Computed values

Calculations on Mg1 Se2 [Pnnm] with r²SCAN+rVV10 yield a calculated E_gap of 1.45 eV. Calculations on Bi1 Pt4 Sb3 Sc4 [P4̄3m] with PBEsol yield a calculated E_gap of 0.49 eV. With PBEsol, we obtain for Ag2 Cd1 Ge1 Se2 Te2 [C2] (remark: doubtful: the gap is so narrow that the bands may be crossed or inverted) a calculated E_gap of 0.06 eV. With HISS, we obtain for N2 Nb1 Zr1 [P6̄] (same cell size and shape as ZrWN₂) a calculated E_gap of 0.00 eV. With WC, we obtain for Ba1 Ca1 Pd4 Zn4 [Cmmm] a calculated E_gap of 0.00 eV. With DSH, we obtain for Ba1 Cd2 O4 Rb2 [C2/m] a calculated E_gap of 4.11 eV. With LDA, we obtain for Cu7 In1 [Fm3̄m] (same cell size and shape as Pt₇In) a calculated E_gap of 0.00 eV. Calculations on Be1 Cd1 O2 [I4̄2d] with r²SCAN yield a calculated E_gap of 1.93 eV. Calculations on Al1 In3 N5 Sc1 [R3m] (+1% axial strain in the [11̄00] direction) with r²SCAN+D3(BJ) yield a calculated E_gap of 0.82 eV. With HSEsol, we obtain for Pb2OFBr [Cmme] a calculated E_gap of 3.05 eV. Calculations on Pt2 Ru1 [P3̄m1] with WC yield a calculated E_gap of 0.00 eV. Calculations on Ba3 Bi2 O1 Sr1 [Immm] with r²SCAN+rVV10 yield a calculated E_gap of 0.70 eV.